- BaCeCo2O6 (P4/mmm): PBEsol volume 10.9 Å³/atom
- Sc2LiAgTe4 (Ima2): PBEsol volume 25.5 Å³/atom
- Sc2PtCu2 (I4/mmm): HSE06 volume 16.3 Å³/atom
- Pt6FeIr (P-3m1): PBEsol volume 14.6 Å³/atom
- Ba2CuO2F2 (I4/mmm), under an applied pressure of 8 GPa: SevenNet-l3i5 (machine-learned potential) volume 15.2 Å³/atom
- Cu3Pt2Ni (P3m1): PBEsol volume 12.7 Å³/atom
- CoNi3Si2 (P-6m2): PBEsol volume 10.6 Å³/atom
- NaAg3HfTe4 (P-43m), +0.8% uniaxial strain along [001]: r²SCAN volume 32.6 Å³/atom